Simulation summary

CdNa2SiSeS3 in Cm
functional: GGA-PBEsol
volume per atom: 21 Å3/atom

NiPtFe3Mn3 in P4mm
functional: GGA-PBEsol
volume per atom: 11 Å3/atom

Cd3BeTe4 in P-43m
functional: HSE
volume per atom: 32 Å3/atom

V6Fe7 in R-3m
functional: GGA-PBEsol
remark: doubtful
volume per atom: 11 Å3/atom

MoSr2O4 in Fmmm
functional: GGA-PBEsol
volume per atom: 14 Å3/atom

ordered Ga0.75Al0.25P0.5Sb0.375As0.125 in Cm
functional: GGA-PBEsol
volume per atom: 23 Å3/atom

IrRuLaP2 in I-4m2
functional: rVV10+SOC
volume per atom: 19 Å3/atom

Au5Ni3Co2Fe2 in Cm
functional: r²SCAN
volume per atom: 14 Å3/atom